| crystal | symmetry | system | functional | electron affinity (EA) [eV] |
|---|---|---|---|---|
| Si2CGe(100) surface | Pmn21 | 8.5 Å film | LDA | 4.53 |